Calculated properties

We ran r2SCAN+rVV10 on KHgPaCl$_{6}$ (P$\bar{3}$1c) and found that its E_above_hull is 83 meV atom⁻¹, its E$_{coh}$ per atom is 3.73 eV atom⁻¹, its density ρ is 3.54 g/cm3 and its SOC-corrected formation energy is -1.907 eV atom⁻¹.